Simulation summary

amorphous SiOₓ with x = 1.5 (modelled as Si44O66), one Ar atom, at one cell's lowest site, centred 3.36 Å from the nearest atom of the undisturbed glass, closest contact Ar to O 3.38 Å / PBE0-D3(BJ) on r2SCAN+rVV10 geometries (remark: not checked against measurements; the glass is a bond-switching model) / energy of solution from the gas phase (negative if energetically favourable): -0.28 eV
clean (101̄0) surface of wurtzite ZnO, C atom (in C6H14N; bonded to H, N and 2 C; one of 2 alike) of the adsorbed product of the step SiH3* → SiH2* + H* (earlier: SiH3(NiPr2) dissociates at its bond to NiPr2), surface coverage 0.75 nm⁻² / HSE06 ΔSCF on r2SCAN+rVV10 geometries (remark: its lab check passed, but had no case like this; the product may have lower forms) / C 1s core-level binding energy (CLBE, from the surface's pre-adsorption vacuum level, aligned to one measured peak): 290.07 eV
Si(110)-H surface (one H on each top Si atom) at an adsorbed HCl coverage of 4.8 per nm², reaction HCl(g) → HCl(surface, split or whole), 1.25 nm² supercell / HSE06//r2SCAN+rVV10 (remark: r2SCAN+rVV10 missed its lab check on metals; a rebuilt layer, which a real surface needn't reach) / mean differential reaction energy over the coverage step from 3.2 per nm² to this coverage: -0.43 eV
V_Ge near the interface of HfO₂/SiO₂ on Si₀.₇₅Ge₀.₂₅(001) strained to Si, depth 3.1 Å into Si₀.₇₅Ge₀.₂₅ from interface 4 (bottom Si₀.₇₅Ge₀.₂₅(001)/SiO₂ interface), bonded to 2 Ge and 2 Si / r2SCAN (remark: one site in one model; not converged with the cell's size; the same calculation in HSE06 missed its lab check) / (0/-1) charge transition level above the VBM of Si₀.₇₅Ge₀.₂₅: 0.18 eV / (-1/-2) charge transition level above the VBM of Si₀.₇₅Ge₀.₂₅: 0.43 eV
FeCl₂ bulk phase in C2/m, etch reaction FeCl2(s) + TMEDA(g) → FeCl2(TMEDA)(g) (TMEDA = tetramethylethylenediamine) / HSE06-D3(BJ)//r2SCAN+rVV10 (remark: only r2SCAN+rVV10 has a lab check's verdict) / overall reaction energy per removed atom: 0.08 eV
antipolar orthorhombic (Pbca) HfO2 with Y on 6.25% of the cation sites and compensating vacancies on 1.56% of the O sites, clamped to the polar phase's (111) plane at -2% biaxial strain, in its own lowest orientation, one quasi-random Hf30Y2O63 cell / r2SCAN+rVV10 / cell volume per cation: 32.59 Å³ / mean biaxial stress (tension positive): -8.1 GPa
interstitial F near the a-Al₂O₃/a-InGaZnO₄ interface, interface 2, 6.3 Å into a-InGaZnO₄, charge +1: bonded to 2 In, charge -1: bonded to 2 In + 1 Zn / HSE06 (remark: one site in one model; includes a wider rearrangement of the stack; involves a charge at which the stack's own anions bond to each other; the defect moves or rebonds away from this site; not converged with the cell's size; its depth differs with its charge; this method missed its lab check) / effective Hubbard correlation energy U of the defect at charge 0: -1.20 eV
amorphous In-Zn oxide (In:Zn = 1:3), In atom (bonded to 5 O; 2.98 Å from the defect) at an O vacancy holding two H (charge +2; as one H on metal and a hydroxyl; the missing O was bonded to 1 In and 3 Zn; nearest metals In at 1.9 Å, Zn at 2.2 Å, Zn at 2.2 Å, Zn at 2.3 Å and In at 3.3 Å) / HSE06 on r2SCAN geometries (remark: such values missed their lab check, which had only other elements; a learned potential made the glass; the sign means little, as η is near 1) / C_Q (e²qQ/h) of ¹¹⁵In: 87 MHz
HfO2 in Pca21, N on O's site next to Si on Hf's site, charge +1, at a 3-fold site of O, C1 symmetry / r2SCAN / average distance between the defect Si atom and 3 neighboring O atoms: 1.679 angstrom / N-O bond distance at the defect site: 1.546 angstrom / total spin moment m_spin: 0 Bohr magnetons
wurtzite Zn₀.₆₇Mg₀.₃₃O with substitutional Na on 8.33% of cations, charge-compensated by O vacancies on 4.17% of the O sublattice, cell and ions relaxed to zero stress, single Zn₂₈Mg₁₆Na₄O₄₆ SQS cell / r2SCAN+rVV10 / ECN of Zn: 3.9 / mean bond length around Zn: 1.967 angstrom / ECN of Mg: 3.9 / mean bond length around Mg: 1.959 angstrom / ECN of Na: 3.1 / mean bond length around Na: 2.187 angstrom
a Si dangling bond (backed by one Ge, one O and one Si) near the interface of HfO2/SiO2 on Si0.5Ge0.5(001) strained to Si, 0.4 Å into the Si0.5Ge0.5 from interface 4, the lower (001) face of Si0.5Ge0.5 against SiO2, total charge 0, reaction: Si-H + HF → Si-F + H2 / HSE06 (remark: one path at one site in one model; an end point may not be fully relaxed; not checked against measurements) / forward reaction barrier: 1.69 eV / ETS − EFS: 2.59 eV / energy of reaction (final minus initial state): -0.90 eV
aqueous oxidation of the Si-Si bond of Si(OH)3-SiH2PH2 (a cluster model of phosphorus-doped silicon) by H2O2, microsolvated by 3 additional H2O, etchant at 1 M, multistep oxidative route, not the lowest identified / PBE0-D3(BJ)/SMD//B3LYP-D4 (remark: this method missed its lab check) / Gibbs free energy barrier at 25 °C (largest rise from the reactants or any preceding minimum): 88.4 kJ mol⁻¹
Gd-doped polar orthorhombic Hf₀.₂₅Zr₀.₇₅O₂ (Pca2₁) with Gd on 6.25% of cation sites and charge-compensating vacancies on 1.56% of O sites, cell and ions relaxed to zero stress, single Zr₂₃Hf₇Gd₂O₆₃ SQS cell / HSE06 on r2SCAN+rVV10 geometries (remark: not checked against measurements; 4f levels left out) / calculated E_gap (counting any defect levels): 4.88 eV
amorphous 2:1:3 indium-gallium-zinc oxide, O atom (of a hydroxyl; neighbours Zn at 2.00 Å (which has 4 O), In at 2.16 Å (6 O), In at 2.29 Å (5 O); H at 1.010 Å; 1.01 Å from the defect) at interstitial H (charge -1; as a hydroxyl; nearest metals Zn at 2.5 Å, Zn at 2.6 Å, Zn at 2.6 Å, Ga at 2.7 Å and In at 2.7 Å) / r2SCAN (remark: such values missed their lab check; a learned potential made the glass; it may ionize in a larger cell; metals trap two of the electrons, and in HSE06 such forms are almost never as stable as charge +1) / oxygen-17 quadrupolar coupling C_Q: -3.40 MHz / η (EFG): 0.13
CH₄* → CH₃* + H* on Co/Si-terminated CoSi(100) with 6.8 CH₃ per nm² already adsorbed, supercell area of 1.17 nm² / harmonic transition-state theory on optB88-vdW//rev-vdW-DF2 (remark: the same calculation in rev-vdW-DF2 missed its lab check on clean surfaces' barriers) / base-10 logarithm of the forward reaction rate constant in s⁻¹ at 200 °C: -0.5 / base-10 logarithm of the forward reaction rate constant in s⁻¹ at 300 °C: 1.3 / base-10 logarithm of the forward reaction rate constant in s⁻¹ at 400 °C: 2.7 / decadic logarithm of the reactive sticking coefficient at 300 °C in the absence of blocking by the layer: -9.9
hydrolysis of the Ge-Ge bond in GeH₂(GeH₃)-GeH₃ (a cluster model of germanium) in aqueous solution, direct reaction in pure water with 2 more waters included explicitly, no intermediate adduct / ωB97M-V/SMD//B3LYP-D4 (remark: this method missed its lab check) / complexation free energy at 25 °C (reactant complex minus separated reactants): 22.3 kJ mol⁻¹ / G_TS1 − ΣG(isolated reactants) at 25 °C (forming Ge–O and breaking Ge–Ge with H transfer): 175.5 kJ mol⁻¹ / G_rel of the intermediate after bond scission and attachment of a new group to the center (25 °C, reference: separated reactants): 170.8 kJ mol⁻¹ / G(product complex) − G(separated reactants) at 25 °C: 40.4 kJ mol⁻¹